Simulation summary

diamond cubic Si (space group Fd-3m), Te on Si's site, charge +2, no free-carrier scattering, 1e20 defects/cm³ | PBEsol (partly with r2SCAN force constants) + T-matrix and Boltzmann transport (remark: the same calculation in r2SCAN missed its lab check on dopants that give free carriers) | average defect scattering rate of 1 THz phonons from mass contrast alone 0.51 ns⁻¹ | average defect scattering rate of 1.5 THz phonons from mass contrast alone 4.0 ns⁻¹ | average defect scattering rate of 2 THz phonons from mass contrast alone 30 ns⁻¹ | average defect scattering rate of 3 THz phonons from mass contrast alone 140 ns⁻¹ | average defect scattering rate of 4 THz phonons from mass contrast alone 53 ns⁻¹ | average defect scattering rate of 6 THz phonons from mass contrast alone 52 ns⁻¹
amorphous-phase InGaZnO4, Ga atom (bonded to 4 O; 2.32 Å from the defect) at an O vacancy holding two H (charge +2; as one H on metal and a hydroxyl; the missing O was bonded to 3 In and 1 Ga; nearest metals In at 2.1 Å, In at 2.2 Å, Ga at 2.3 Å, In at 2.4 Å and Ga at 3.4 Å) | LAK on r2SCAN geometries (remark: such values missed their lab check; a learned potential made the glass) | C_Q (e²qQ/h) of ⁷¹Ga -23.3 MHz
one Cr atom on free-standing monolayer GaS with one S vacancy in the upper face, where it lands from above, in a periodic sheet of 63 atoms | r2SCAN+rVV10 | HOMO energy relative to the vacuum level on the atom's side -5.21 eV | energy of the lowest unoccupied state referenced to the atom-side vacuum level -4.02 eV
Cp-covered Ni/Si-terminated NiSi(111), A = 1.16 nm² | rev-vdW-DF2 | electron work function at a surface coverage of 5.2 nm⁻² 4.08 eV | mean net charge per adsorbate from Bader analysis, coverage 5.2 per nm² -0.63 e
TiAl3 (space group I4/mmm), Sn migration by the vacancy mechanism, on Al's site, paired with a vacancy of Al | optB86b-vdW on r2SCAN geometries (remark: not checked against measurements) | impurity–vacancy binding energy (positive if attractive) 0.26 eV
bare Ru(0001), reaction Ta(NMe2)5 → Ta(NMe2)4* + NMe2* (Ta(NMe2)5 = pentakis(dimethylamido)tantalum) at a full inhibitor layer of bis(dimethylamino)dimethylsilane (bound by SiMe2(NMe2)2 → SiC6H17N2* + ½ H2; 1.9 per nm²), less one molecule per cell,, 1.57 nm² cell | optB88-vdW//r2SCAN+rVV10 (remark: not checked against measurements; an unconfirmed saddle; the inhibitors move aside, over an unknown barrier) | apparent barrier (transition state vs. separated reactants) 0.05 eV | surface reaction barrier starting from the adsorbed state 1.46 eV | shift of the transition-state energy by the inhibitor, inhibited less uninhibited surface, each at its best site 1.59 eV
hydrogenated a-C containing 36 atom % H (C96H54 supercell), one Cl2 molecule, at rest in the lowest-energy site of one cell, centered 1.5 Å from the nearest atom of the pristine glass, shortest contact Cl–H 2.18 Å | r2SCAN+rVV10 (remark: the glass is a bond-switching model; for the intact gas, which may also react with the glass) | ω_harm of the guest (highest mode, fixed host) 500 cm-1 | rigid-host harmonic frequency ω of guest mode 2 (in descending order of frequency) 240 cm-1 | 3rd largest harmonic wavenumber of the guest species with the host immobilized 200 cm-1 | 4th largest harmonic wavenumber of the guest species with the host immobilized 160 cm-1 | 5th largest harmonic wavenumber of the guest species with the host immobilized 140 cm-1 | 6th largest harmonic wavenumber of the guest species with the host immobilized 70 cm-1
NiAl (CsCl prototype), Σ5 (210)[001] symmetric tilt GB, P on Ni site, Γ = 1/0.73 atoms/nm² | RPBE (remark: not checked against measurements) | Rice-Wang change in work of separation per solute atom, solute at its most stable site on either fracture surface (negative if embrittling) -1.86 eV
gas-phase reaction GaH2(iBu) → GaH3 + Me2C=CH2 | PBE0-D3(BJ) (remark: not checked against measurements) | ΔrH(298 K) 102.6 kJ mol⁻¹ | entropy of reaction, ΔS_rxn (T = 298 K, P = 1 bar) 144 J/(mol K)
α-quartz SiO2(0001) (9.7 geminal silanols per nm²) with adsorbed HfI4, adsorbed as the whole molecule, 0.70 per square nanometre | ωB97M-V//r2SCAN+rVV10 (remark: the same calculation in r2SCAN+rVV10 missed its lab check) | energy of adsorption, negative when adsorption is favorable -1.09 eV
Mg substituting for Co at the Σ11 (113)[1-10] symmetric tilt grain boundary in fluorite CoSi2, 2.13 solute atoms per nm² | r2SCAN | shortest Mg-Co contact 2.60 Å | shortest Mg-Si contact 2.60 Å | expansion normal to the boundary relative to the clean boundary -0.05 Å
a-HfO2 (6.7 OH/nm²), Cl atom (in Cl3Hf; bonded to Hf; one of 2 alike) of the adsorbed product of the step O-H* + HfCl4 → O-HfCl3* + HCl, adsorbate coverage of 0.84 per nm² | r2SCAN on r2SCAN+rVV10 geometries (remark: one small patch, and a learned potential made the glass; the product may have lower forms) | net Bader charge of the chlorine atom in the ground state -0.65 e | Bader charge on Cl in the core-hole state, including the charge of the hole 0.10 e | core-hole-induced increase in the adsorbate's Bader electron count (overestimates CT) 0.21 | difference between the highest and lowest initial-state Cl 2p3/2 shifts of like atoms 0.34 eV
wurtzite-type AlN(0001) capacitor with C-terminated TaC(111) electrodes at zero bias, 8 cation monolayers, single-domain state, abrupt contacts to rs-TaC strained onto the film | TASK on r2SCAN+rVV10 geometries (remark: the same calculation in r2SCAN+rVV10 missed its lab check; includes any change in the interface's bonding) | ΔΦB for electrons (P away from electrode − P toward electrode) -1.86 eV
WC (space group P-6m2), randomly placed C vacancies, 5.9 per 100 lattice sites, or 12% of the C sites | r2SCAN on PBEsol geometries | approximate W share of the projected DOS at the Fermi level 95 % | approximate C share of the projected DOS at the Fermi level 5 %
Mo(NH2)(HI)I(ads) on β-Mo2N(001) (Mo/N-term.) | rev-vdW-DF2 (remark: some starts fell apart, so it may be short-lived) | net QTAIM charge on the adsorbate -0.45 e | work function shift on adsorption at 1 adsorbate per 1.08 nm² -0.39 eV | highest harmonic vibrational frequency of the adsorbate 3401 cm-1
anatase (TiO2), germanium-on-titanium substitution, minimum-energy configuration at every charge state | DD-r2SCAN (remark: the supercell may bias an open shell's anisotropy; not checked against measurements) | lowest of the three principal elastic dipole components, charge +1, Fermi level pinned to the VBM (positive = lattice dilation) -3.8 eV | elastic dipole P_mid (intermediate eigenvalue, positive for outward expansion of the crystal), charge +1, EF = VBM -0.9 eV | P1 in the +1 charge state for EF = Ev (elastic dipole principal values ordered P1 ≥ P2 ≥ P3, positive for dilatation of the crystal) 0.1 eV
amorphous Ti42C17N41 with one added Pd atom, initial guess: largest voids, structure relaxed, mean across sites | r2SCAN (remark: not checked against measurements; a learned potential made the glass; the glass settled further at some sites) | solution energy referenced to bulk Pd 0.40 eV
amorphous In-Ga-Zn oxide (In:Ga:Zn = 1:1:4), O atom (bonded to 2 In and 2 Zn; 3.17 Å from the defect) at an O vacancy holding one H (charge +1; as H on metal; the missing O was bonded to 1 In and 2 Zn; nearest metals Zn at 1.8 Å, In at 2.0 Å, Zn at 3.0 Å, Zn at 3.1 Å and Ga at 3.1 Å) | LAK on r2SCAN geometries (remark: such values missed their lab check; a learned potential made the glass) | NQCC C_Q for ¹⁷O 2.20 MHz
the reaction Al(N(CH3)2)2Cl* → Al(N(CH3)2)Cl* + N(CH3)2* on Al/Ir-terminated IrAl(110) | harmonic transition-state theory on optB88-vdW//rev-vdW-DF2 (remark: the same calculation in rev-vdW-DF2 missed its lab check on barriers) | log10 of the forward rate coefficient in s⁻¹ at 200 °C 4.6 | log10 of the forward rate coefficient in s⁻¹ at 300 °C 6.1 | log10 of the forward rate coefficient in s⁻¹ at 400 °C 7.3 | log10 of the reverse rate coefficient in s⁻¹ per surface site at 300 °C, for unit coverages of the reacting species 7.4 | log10 of the reactive uptake coefficient per gas-surface collision at T = 300 °C 0.0
t-phase (P42/nmc) ZrO2 with La and Al dopants on 3.12% and 3.12% of the cation sites and compensating vacancies on 1.56% of the O sublattice, σ = 0, single SQS configuration, Zr30LaAlO63 | r2SCAN (remark: not checked against measurements) | smallest pseudocubic lattice constant 5.106 Å | middle pseudocubic lattice parameter 5.115 Å | longest pseudocubic lattice constant 5.232 Å
vacuum-separated Hf0.5Zr0.5O2 (001) slab containing 6 cation planes and constructed from the non-centrosymmetric orthorhombic structure (space group Pca2_1), 2 F in place of one O at a substitution density of 1 per 26 Å² on each surface, polar axis [001], Hf and Zr occupying alternate planes, face polarity assigned from the original cut | PBEsol on r2SCAN+rVV10 geometries (remark: not checked against measurements; the film left that phase as it relaxed, and what it became depends on the search) | surface excess energy per unit area, averaged over the top and bottom surfaces and referenced to the crystal and free HF and H2O at 0 K 0.011 J/m² | formation energy relative to bulk monoclinic P21/c and gas-phase HF and H2O at 0 K 58.8 meV per cation | difference in vacuum energy level, positively poled face minus negatively poled face -0.16 eV
atomic F adsorbed on fluorinated β-Ga2O3(010), with 2.9 terminal F and 8.7 bridging F per nm², coverage 0.73 per nm² | rev-vdW-DF2//r2SCAN+rVV10 (remark: not checked against measurements; the surface is metastable, as it has a lower form; a bond of the surface opens) | energy of adsorption, negative when adsorption is favorable -1.69 eV | adsorption energy referenced to half a gas-phase F2 molecule -0.51 eV
GaN (gallium nitride), germanium-on-nitrogen substitution, charge +2, spin 3/2, about C3v symmetry, nucleus: N with 4 Ga at 1.90 to 1.97 Å, 3.2 Å from the atom with the most spin, mean of 3 alike | HSE06 | net p-electron spin within the atom's projector augmented-wave sphere 0.061 electrons
hydroxylated MgO(111), with 13.1 bridging OH per nm², band of the O-H stretch of hydrogen-bonded OH bonded to three Mg (2 modes per cell) at the reacting site after the step O-H* + MoO2Cl2 → O-MoO2Cl* + HCl, simulation cell of 0.9 nm² | rev-vdW-DF2 (remark: such values missed their lab check in r2SCAN+rVV10; the product may have lower forms) | harmonic vibrational frequency (intensity-weighted average) 3629 cm-1